Calculations on the Zr3MnAl3Si2 (10-10) surface [No. 189] (film thickness 5.7 Å) with r²SCAN+rVV10 yield a surface energy per unit area of 1.92 J/m^2. Calculations on the (10-11) surface of Ti2V4W3 [P-3m1] (10.2 Å film) with MACE-MPA-0 (machine-learned potential) yield a surface energy per unit area of 2.61 J/m^2. With rVV10, we obtain for the aluminum monoxycarbide (110) surface [No. 122] (film thickness 6.2 Å) (remark: doubtful: it includes the strain energy of another functional's geometry) a surface energy per unit area of 1.89 J/m^2. With HSE06, we obtain for the NbW (001) surface [No. 129] (film thickness 19.4 Å) (remark: doubtful: it includes the strain energy of another functional's geometry) a surface energy per unit area of 3.12 J/m^2. Calculations on the CoPt4Ni (110) surface [No. 123] (film thickness 3.8 Å) with EAM (force field) yield a surface energy per unit area of 2.56 J/m^2. Calculations on the (001) surface of Ti2Sn [Cmcm] (11.1 Å film) with r2SCAN yield a surface energy per unit area of 1.69 J/m^2. Calculations on the YPt2Ga (11-20) surface [No. 194] (film thickness 10.8 Å) with r²SCAN-L (remark: doubtful: it includes the strain energy of another functional's geometry) yield a surface energy per unit area of 1.28 J/m^2. With r2SCAN, we obtain for the BaAg2GeS4 (010) surface [No. 23] (film thickness 10.3 Å) a surface energy per unit area of 0.33 J/m^2.